DFT results

Al4As3Sb in I-42m, Se substituting for Sb, 1 in 4 | r2SCAN meta-GGA | a: 5.790 Å | cell parameter along the c axis: 11.46 Å | average bond length at the dopant site (4 nearest neighbors): 2.583 Å | atomic volume change ΔΩ/Ω_0: -1.604 %
monoclinic LaO₂ in C2/m, (010) surface plane, slab thickness = 6.1 Å | r2SCAN meta-GGA | calculated minimum direct energy gap: 2.771 eV
half-Heusler TiPtGe in F4̄3m, Lu-for-Pt substitution, 6.25% Lu substitution | DFT (PBEsol) (remark: doubtful: the cell's symmetry or starting geometry may have kept it from a lower structure) | total spin magnetic moment of the cell: 3 μB | largest atomic spin magnetic moment: 0.599 μB
rhombohedral ScSnO₂ in R3̄m, neutral missing Sn atom, supercell size: 28 atoms | DFT-LDA | near-Fermi-level density of states (DOS, window half-width ≈ 0.4 eV): 0.103 states/eV per atom